Simulation summary

Task: estimate the MS0 result for Sc2AlTl in Fm-3m.
Answer: mean density of states in a window of roughly ±0.2 eV centred on E_F 0.622 states/eV per atom and ⟨v_F⟩ 3.321 10⁵ m/s